Computed values

| compound | system | theory | remark | result |
|---|---|---|---|---|
| bare non-crystalline HfO$_2$ | recoil ejection of O from the surface, single recoil event of 11.48 eV, O knocked outward at 0° to the surface normal, starting 2.20 Å below the highest atom, 4 O-Hf bonds to the substrate, 1.19 nm² supercell at 0 K | r²SCAN molecular dynamics | a learned potential made the glass | kinetic energy of the O along the normal (at 48.05 fs) 1.51 eV; kinetic energy of the O along the normal (at 61.43 fs) 1.12 eV; kinetic energy of the O along the normal (at 73.87 fs) 0.97 eV |
| reconstructed clean β-Ga$_2$O$_3$(010) | recoil ejection of O from the surface, 9.37 eV recoil of the topmost O atom (2 O-Ga bonds to the surface) at 25° to the outward normal, random open azimuth, 1.37 nm² supercell, 0 K, one trajectory | r²SCAN molecular dynamics | - | kinetic energy of the O along the normal (at 73.08 fs) 0.52 eV |